First-principles data

crystal, method, remark, hop frequency per pathway for crossing the descending step at 25 °C [s⁻¹], hop frequency per pathway for crossing the descending step at 100 °C [s⁻¹], hop frequency per pathway for crossing the descending step at 250 °C [s⁻¹], hop frequency per pathway for crossing the descending step at 400 °C [s⁻¹]
one adsorbed bismuth atom at a step with a triangular microfacet (B type) on the (111) surface of silver, transition-state theory on RPBE with r²SCAN+rVV10's prefactor, the same calculation in r2SCAN+rVV10 missed its lab check on barriers, 86, 9200, 1.9e+06, 3.6e+07
single In adatom at a densely packed step edge of Al(100), transition-state theory on PBEsol with r²SCAN+rVV10's prefactor, the same calculation in r2SCAN+rVV10 missed its lab check on barriers, 580, 46000, 6.7e+06, 1.1e+08
single Ag adatom at a close-packed step of fcc Co(100), transition-state theory on RPBE, the same calculation in r2SCAN+rVV10 missed its lab check on barriers, 36000, 1.3e+06, 7.3e+07, 6.9e+08
one adsorbed indium atom at a step with a triangular microfacet (B type) on the (0001) surface of zinc, transition-state theory on r²SCAN+rVV10, this method missed its lab check on barriers, 5e+08, 2.2e+09, 1.2e+10, 3e+10
a single Mg adatom at an A step (with a square microfacet) of Ir(111), transition-state theory on r²SCAN+rVV10, this method missed its lab check on barriers, 1.9e+09, 8.3e+09, 4.4e+10, 1.1e+11